First-principles data

According to GGA-PBEsol, the band of the O-H stretch of OH bonded to Hf (one mode per cell) at the reacting site after the step (O)2HfCl2* + H2O → (O)2HfCl(OH)* + HCl (earlier: HfCl4 binds at O-H and loses Cl as HCl, then the grafted group loses Cl as HCl to another O-H) on amorphous SiO2 with a surface OH density of 4.1 nm⁻² (simulation cell of 1.5 nm²) (remark: such values missed their lab check in r2SCAN+rVV10; one small patch, and a learned potential made the glass; the product may have lower forms) has a harmonic normal-mode frequency of 3785 1/cm.